Computed values

Task: estimate the RPBE result for O at the Mo(110)/TiN(111) coincidence interface with N-terminated TiN (1 solute per 0.98 nm², 14:13 surface unit cell match, twist angle 0.8°, TiN strain 0.2% and -2.7%) (remark: the same calculation in r2SCAN missed its lab check; an idealized interface, with no sites tried inside the TiN; the fracture surfaces are metastable).
Answer: free-surface minus interface segregation energy per solute atom (Rice-Wang, negative = embrittling), with the solute on the Mo fracture surface -2.59 eV

Task: estimate the DFT (PBEsol) result for Ni at the Rh Σ11 (113) symmetric tilt GB with [1-10] tilt axis (fcc) (Γ = 1/0.84 atoms/nm²) (remark: only its sign in r2SCAN was checked against measurements).
Answer: Rice-Wang change in work of separation per solute atom, solute at its most stable site on either fracture surface (negative if embrittling) -0.22 eV

Task: estimate the DFT (PBEsol) result for H at the (10-12)[1-210] symmetric tilt grain boundary in hcp Ru (one solute atom per 0.69 nm²) (remark: only its sign in r2SCAN was checked against measurements).
Answer: Rice-Wang change in work of separation per solute atom, solute at its most stable site on either fracture surface (negative if embrittling) -0.71 eV

Q: What does RPBE give for P substituting for Ni at the NiAl(110)/Ta-terminated WC-type TaN(0001) coincidence interface (1 solute per 1.51 nm², 13:20 surface unit cell match, twist angle 16.1°, TaN strain 1.5% and -0.6%) (remark: the same calculation in r2SCAN missed its lab check; an idealized interface, with no sites tried inside the TaN; the conductor would break within itself first)?
A: The ΔW_sep per solute atom (Rice-Wang), solute on the NiAl fracture surface, negative for embrittlement is 0.18 eV.